CsBiCrCl₆ (cesium bismuth chromium chloride) (C2)
functional: r²SCAN+U+rVV10 shifted to the HSE06 gap
onset of direct absorption at 1 per μm: 3.32 eV
theoretical onset above band gap: 0.06 eV
onset of direct absorption at 10 per μm: 5.76 eV
direct absorption at 589 nm: 0.00 per μm
efficiency of an ideal solar cell 0.5 μm thick by direct absorption: 0.7 %

PbAcO₂I (P2₁/m)
functional: r²SCAN+rVV10 shifted to the HSE06 gap
onset of direct absorption at 1 per μm: 4.31 eV
theoretical onset above band gap: 0.43 eV
onset of direct absorption at 10 per μm: 4.67 eV
direct absorption at 589 nm: 0.00 per μm
efficiency of an ideal solar cell 0.5 μm thick by direct absorption: 0.0 %

TlSrLaBr₆ (thallium strontium lanthanum bromide) (P3̄1c)
functional: r²SCAN+rVV10 shifted to the HSE06 gap
onset of direct absorption at 1 per μm: 4.97 eV
theoretical onset above band gap: 0.41 eV
onset of direct absorption at 10 per μm: 5.25 eV
direct absorption at 589 nm: 0.00 per μm
efficiency of an ideal solar cell 0.5 μm thick by direct absorption: 0.0 %

C₄H₆N₁₄Ni (P1̄)
functional: r²SCAN+rVV10 shifted to the HSE06 gap
onset of direct absorption at 1 per μm: 4.42 eV
theoretical onset above band gap: 0.36 eV
onset of direct absorption at 10 per μm: 4.44 eV
direct absorption at 589 nm: 0.00 per μm
efficiency of an ideal solar cell 0.5 μm thick by direct absorption: 0.0 %

RbGaPaBr₆ (rubidium gallium protactinium bromide) (P3̄1c)
functional: r²SCAN+rVV10 shifted to the HSE06 gap
onset of direct absorption at 1 per μm: 4.72 eV
theoretical onset above band gap: 1.33 eV
onset of direct absorption at 10 per μm: 4.86 eV
direct absorption at 589 nm: 0.00 per μm
efficiency of an ideal solar cell 0.5 μm thick by direct absorption: 0.1 %

Cs₂NaGa₃F₁₂ (cesium sodium gallium fluoride) (R3̄m)
functional: r²SCAN shifted to the HSE06 gap
onset of direct absorption at 1 per μm: 8.29 eV
theoretical onset above band gap: 0.26 eV
onset of direct absorption at 10 per μm: 9.07 eV
direct absorption at 589 nm: 0.00 per μm
efficiency of an ideal solar cell 0.5 μm thick by direct absorption: 0.0 %

Ba₂PdPtO₆ (barium palladium platinum oxide) (P3̄m1)
functional: r²SCAN shifted to the HSE06 gap
onset of direct absorption at 1 per μm: 3.11 eV
theoretical onset above band gap: 0.25 eV
onset of direct absorption at 10 per μm: 3.20 eV
direct absorption at 589 nm: 0.00 per μm
efficiency of an ideal solar cell 0.5 μm thick by direct absorption: 3.1 %

Cs₄AuHCl₂ (P2/m)
functional: r²SCAN+rVV10 shifted to the HSE06 gap
onset of direct absorption at 1 per μm: 3.58 eV
theoretical onset above band gap: 0.23 eV
onset of direct absorption at 10 per μm: 4.44 eV
direct absorption at 589 nm: 0.00 per μm
efficiency of an ideal solar cell 0.5 μm thick by direct absorption: 0.9 %

SrCaNI (R3m)
functional: r²SCAN+rVV10 shifted to the HSE06 gap
onset of direct absorption at 1 per μm: 3.17 eV
theoretical onset above band gap: 0.05 eV
onset of direct absorption at 10 per μm: 3.70 eV
direct absorption at 589 nm: 0.00 per μm
efficiency of an ideal solar cell 0.5 μm thick by direct absorption: 2.9 %

K₂U₃O₈(IO₃)₄ (P1̄)
functional: r²SCAN shifted to the HSE06 gap
onset of direct absorption at 1 per μm: 4.11 eV
theoretical onset above band gap: 0.06 eV
onset of direct absorption at 10 per μm: 4.68 eV
direct absorption at 589 nm: 0.00 per μm
efficiency of an ideal solar cell 0.5 μm thick by direct absorption: 0.0 %

Ca₂MgWN₄ (calcium magnesium tungsten nitride) (Pmn2₁)
functional: r²SCAN shifted to the HSE06 gap
onset of direct absorption at 1 per μm: 4.00 eV
theoretical onset above band gap: 0.31 eV
onset of direct absorption at 10 per μm: 4.49 eV
direct absorption at 589 nm: 0.00 per μm
efficiency of an ideal solar cell 0.5 μm thick by direct absorption: 0.0 %

YScO₂S (P2₁/m)
functional: r²SCAN shifted to the HSE06 gap
onset of direct absorption at 1 per μm: 4.54 eV
theoretical onset above band gap: 0.56 eV
onset of direct absorption at 10 per μm: 4.78 eV
direct absorption at 589 nm: 0.00 per μm
efficiency of an ideal solar cell 0.5 μm thick by direct absorption: 0.0 %

In₂O(AsO₄) (P1̄)
functional: r²SCAN shifted to the HSE06 gap
onset of direct absorption at 1 per μm: 3.14 eV
theoretical onset above band gap: 0.29 eV
onset of direct absorption at 10 per μm: 3.18 eV
direct absorption at 589 nm: 0.00 per μm
efficiency of an ideal solar cell 0.5 μm thick by direct absorption: 2.8 %

beta-YF3-type YbF₃
functional: r²SCAN shifted to the HSE06 gap
onset of direct absorption at 1 per μm: 6.40 eV
theoretical onset above band gap: 0.07 eV
onset of direct absorption at 10 per μm: 13.35 eV
direct absorption at 589 nm: 0.00 per μm
efficiency of an ideal solar cell 0.5 μm thick by direct absorption: 0.0 %

Cu₁₁V₆O₂₆ (copper vanadium oxide) (P1̄)
functional: r²SCAN shifted to the HSE06 gap
onset of direct absorption at 1 per μm: 3.21 eV
theoretical onset above band gap: 0.03 eV
onset of direct absorption at 10 per μm: 3.27 eV
direct absorption at 589 nm: 0.00 per μm
efficiency of an ideal solar cell 0.5 μm thick by direct absorption: 2.7 %

C₁₄H₂₈N₁₂O₁₀ (P1̄)
functional: r²SCAN+rVV10 shifted to the HSE06 gap
onset of direct absorption at 1 per μm: 5.71 eV
theoretical onset above band gap: 0.02 eV
onset of direct absorption at 10 per μm: 5.75 eV
direct absorption at 589 nm: 0.00 per μm
efficiency of an ideal solar cell 0.5 μm thick by direct absorption: 0.0 %

Bi4O5F2 (P-1)
functional: r²SCAN shifted to the HSE06 gap
onset of direct absorption at 1 per μm: 3.81 eV
theoretical onset above band gap: 0.31 eV
onset of direct absorption at 10 per μm: 4.24 eV
direct absorption at 589 nm: 0.00 per μm
efficiency of an ideal solar cell 0.5 μm thick by direct absorption: 0.2 %

AgGaSiSe₄ (I4̄)
functional: r²SCAN+rVV10 shifted to the HSE06 gap
onset of direct absorption at 1 per μm: 2.92 eV
theoretical onset above band gap: 0.27 eV
onset of direct absorption at 10 per μm: 3.28 eV
direct absorption at 589 nm: 0.00 per μm
efficiency of an ideal solar cell 0.5 μm thick by direct absorption: 5.0 %

U3O8(OH)2 (P-1)
functional: r²SCAN shifted to the HSE06 gap
onset of direct absorption at 1 per μm: 4.25 eV
theoretical onset above band gap: 0.23 eV
onset of direct absorption at 10 per μm: 4.49 eV
direct absorption at 589 nm: 0.00 per μm
efficiency of an ideal solar cell 0.5 μm thick by direct absorption: 0.0 %

Li₄Fe₂O₅ (lithium iron oxide) (Cmmm)
functional: r²SCAN+U shifted to the HSE06 gap
onset of direct absorption at 1 per μm: 3.72 eV
theoretical onset above band gap: 0.28 eV
onset of direct absorption at 10 per μm: 3.92 eV
direct absorption at 589 nm: 0.00 per μm
efficiency of an ideal solar cell 0.5 μm thick by direct absorption: 0.6 %

C12H8Cl2N4Ni (P21/c)
functional: r²SCAN+rVV10 shifted to the HSE06 gap
onset of direct absorption at 1 per μm: 3.63 eV
theoretical onset above band gap: 0.33 eV
onset of direct absorption at 10 per μm: 5.05 eV
direct absorption at 589 nm: 0.00 per μm
efficiency of an ideal solar cell 0.5 μm thick by direct absorption: 0.7 %

C₂₀H₃₆N₆NiS₂ (P1̄)
functional: r²SCAN+rVV10 shifted to the HSE06 gap
onset of direct absorption at 1 per μm: 3.73 eV
theoretical onset above band gap: 0.00 eV
onset of direct absorption at 10 per μm: 4.53 eV
direct absorption at 589 nm: 0.00 per μm
efficiency of an ideal solar cell 0.5 μm thick by direct absorption: 0.4 %

LiSbO₂ (P2₁/c)
functional: r²SCAN+rVV10 shifted to the HSE06 gap
onset of direct absorption at 1 per μm: 4.34 eV
theoretical onset above band gap: 0.17 eV
onset of direct absorption at 10 per μm: 4.43 eV
direct absorption at 589 nm: 0.00 per μm
efficiency of an ideal solar cell 0.5 μm thick by direct absorption: 0.0 %

RbNa₂BN₂ (I4/mmm)
functional: r²SCAN shifted to the HSE06 gap
onset of direct absorption at 1 per μm: 4.56 eV
theoretical onset above band gap: 1.37 eV
onset of direct absorption at 10 per μm: 5.54 eV
direct absorption at 589 nm: 0.00 per μm
efficiency of an ideal solar cell 0.5 μm thick by direct absorption: 0.0 %

LiGdOSe (P4/nmm)
functional: r²SCAN shifted to the HSE06 gap
onset of direct absorption at 1 per μm: 3.86 eV
theoretical onset above band gap: 0.32 eV
onset of direct absorption at 10 per μm: 4.40 eV
direct absorption at 589 nm: 0.00 per μm
efficiency of an ideal solar cell 0.5 μm thick by direct absorption: 0.3 %

Rb₂CaZn₂O₄ (rubidium calcium zinc oxide) (C2/m)
functional: r²SCAN shifted to the HSE06 gap
onset of direct absorption at 1 per μm: 3.62 eV
theoretical onset above band gap: 0.03 eV
onset of direct absorption at 10 per μm: 4.68 eV
direct absorption at 589 nm: 0.00 per μm
efficiency of an ideal solar cell 0.5 μm thick by direct absorption: 0.8 %

MgSiF₆·6H₂O (P2₁/c)
functional: r²SCAN+rVV10 shifted to the HSE06 gap
onset of direct absorption at 1 per μm: 8.11 eV
theoretical onset above band gap: 0.16 eV
onset of direct absorption at 10 per μm: 10.02 eV
direct absorption at 589 nm: 0.00 per μm
efficiency of an ideal solar cell 0.5 μm thick by direct absorption: 0.0 %

RbTl₂F₃ (rubidium thallium fluoride) (Pmc2₁)
functional: r²SCAN+rVV10 shifted to the HSE06 gap
onset of direct absorption at 1 per μm: 3.80 eV
theoretical onset above band gap: 0.62 eV
onset of direct absorption at 10 per μm: 4.22 eV
direct absorption at 589 nm: 0.00 per μm
efficiency of an ideal solar cell 0.5 μm thick by direct absorption: 0.8 %

Rb₃K₂NpO₆ (rubidium potassium neptunium oxide) (C2/m)
functional: r²SCAN shifted to the HSE06 gap+SOC
onset of direct absorption at 1 per μm: 3.43 eV
theoretical onset above band gap: 0.44 eV
onset of direct absorption at 10 per μm: 4.61 eV
direct absorption at 589 nm: 0.00 per μm
efficiency of an ideal solar cell 0.5 μm thick by direct absorption: 2.2 %

double perovskite Ca₂ScTaO₆
functional: r²SCAN shifted to the HSE06 gap
onset of direct absorption at 1 per μm: 5.56 eV
theoretical onset above band gap: 0.10 eV
onset of direct absorption at 10 per μm: 5.77 eV
direct absorption at 589 nm: 0.00 per μm
efficiency of an ideal solar cell 0.5 μm thick by direct absorption: 0.0 %

Be2(BO3)(OH)·H2O (Cc)
functional: r²SCAN+rVV10 shifted to the HSE06 gap
onset of direct absorption at 1 per μm: 7.80 eV
theoretical onset above band gap: 0.28 eV
onset of direct absorption at 10 per μm: 8.86 eV
direct absorption at 589 nm: 0.00 per μm
efficiency of an ideal solar cell 0.5 μm thick by direct absorption: 0.0 %

C₁₈H₂₀O₄ (P1̄)
functional: r²SCAN+rVV10 shifted to the HSE06 gap
onset of direct absorption at 1 per μm: 4.90 eV
theoretical onset above band gap: 0.08 eV
onset of direct absorption at 10 per μm: 5.13 eV
direct absorption at 589 nm: 0.00 per μm
efficiency of an ideal solar cell 0.5 μm thick by direct absorption: 0.0 %